Calculated properties

* *RhCl(CO)2 → *Rh(CO)2 + *Cl on Rh(211) predosed with oxygen to 7.5 atoms nm⁻², A = 1.07 nm²: optB88-vdW//rev-vdW-DF2 (remark: the same calculation in rev-vdW-DF2 missed its lab check on clean surfaces' barriers; the barrier may be too high, as the path starts above the reactants' lowest state; the layer rearranges into a higher form than its reference, and a lower one may exist) apparent activation barrier, referenced to the gas-phase reactant -2.42 eV
* reaction AlH3(N(CH3)3)* → AlH2(N(CH3)3)* + H* on Al/Sc-terminated Al3Sc(111) precovered with 2.5 (MeCp) per nm², A = 2.03 nm²: optB88-vdW//rev-vdW-DF2 (remark: the same calculation in rev-vdW-DF2 missed its lab check on clean surfaces' barriers; the surface itself rearranges; may include a further rebuilding of the surface) apparent activation barrier, referenced to the gas-phase reactant -0.64 eV
* the reaction Mo(CH2CHCH2)Cp(CO)2* → Mo(cyclo[CCHCHCHCH])(CH2CHCH2)(CO)2* + H* on Mo(110) precovered with 4.6 O per nm², 1.75 nm² cell: RPBE//rev-vdW-DF2 (remark: the barrier may be too high, as the path starts above the reactants' lowest state; any barrier to entering the layer is left out) apparent activation barrier, referenced to the gas-phase reactant 0.22 eV
* N2H4* dissociation to NH2NH* + H* on C2H5/Ru(0001) with 5.9 C2H5 species/nm², A = 1.02 nm²: RPBE//rev-vdW-DF2 (remark: any barrier to entering the layer is left out) apparent activation barrier, referenced to the gas-phase reactant 1.30 eV
* the reaction SiH3N(CH3)2* → SiH2N(CH3)2* + H* on Ru/Si-terminated CsCl-type RuSi(110) precovered with 4.1 N(CH3)2 per nm², 0.97 nm² cell: r2SCAN+rVV10//rev-vdW-DF2 (remark: the same calculation in rev-vdW-DF2 missed its lab check on clean surfaces' barriers; the surface itself rearranges; the layer rearranges into a higher form than its reference, and a lower one may exist; an earlier saddle may be higher) apparent activation barrier, referenced to the gas-phase reactant -0.88 eV, coverage-induced shift of the transition-state energy from its clean-surface value, both relative to the gas phase 1.27 eV
* reaction Si3H8* → SiH3SiH2* + SiH3* on Si-terminated CoSi2(111) precovered with 2.7 Me-amd per nm², 1.49 nm² cell, Me-amd: N,N'-dimethylacetamidinate: RPBE//rev-vdW-DF2 (remark: the layer has a lower arrangement that the search missed; the barrier may be too high, as the path starts above the reactants' lowest state; the layer rearranges into a higher form than its reference, and a lower one may exist) apparent activation barrier, referenced to the gas-phase reactant 2.50 eV
* dissociation of adsorbed SiH2Cl2 into adsorbed SiHCl2 and H on the I-covered, Si-terminated Mo3Si(110) surface (5.9 I nm⁻²), A = 1.35 nm²: r2SCAN+rVV10//rev-vdW-DF2 (remark: the same calculation in rev-vdW-DF2 missed its lab check on clean surfaces' barriers; any barrier to entering the layer is left out) apparent activation barrier, referenced to the gas-phase reactant 0.87 eV
* the reaction SiH3I* → SiH2I* + H* on Sc/Si-terminated ScSi(010) (axes c < a < b): r2SCAN+rVV10//rev-vdW-DF2 (remark: the same calculation in rev-vdW-DF2 missed its lab check; the path may rise further; the barrier may be far too high, as the path may not begin at the reactant's lowest pose; it probably has a faster way to split; only an estimate, as no saddle converged) apparent activation barrier, referenced to the gas-phase reactant -0.68 eV
* the reaction SiCl3F* → SiCl3* + F* on Si-terminated ZrSi2(021) (axes c < a < b): RPBE//rev-vdW-DF2 (remark: a lower path, on which other bonds change too, may exist; DFT didn't follow the whole path) apparent activation barrier, referenced to the gas-phase reactant 1.41 eV
* the reaction SiClI3* → SiI3* + Cl* on Ni/Si-terminated NiSi(010) (axes b < a < c): rev-vdW-DF2 (remark: this method missed its lab check; it probably has a faster way to split; only an estimate, as no saddle converged; a reactant or product has no intact minimum) apparent activation barrier, referenced to the gas-phase reactant -1.54 eV
* reaction Ni(tmeda)Cl2* → NiCl2* + tmeda* on Al/Ni-terminated NiAl(110) precovered with 7.3 CH3 per nm², 1.64 nm² cell, tmeda: tetramethylethylenediamine: optB88-vdW//rev-vdW-DF2 (remark: the same calculation in rev-vdW-DF2 missed its lab check on clean surfaces' barriers; any barrier to entering the layer is left out; DFT didn't follow the whole path) apparent activation barrier, referenced to the gas-phase reactant -0.46 eV
* Ti(CH3)Cl3* dissociation to Ti(CH2)Cl3* + H* over Cl-precovered (10.3 nm⁻²), Si-terminated C54-TiSi2(111), A = 1.36 nm²: RPBE//rev-vdW-DF2 (remark: the layer has a lower arrangement that the search missed; the surface itself rearranges; counts from the reactant's rearranged layer; the top may be too high, as its layer is in a higher form than the reactant's; may include a further rebuilding of the surface) apparent activation barrier, referenced to the gas-phase reactant 2.84 eV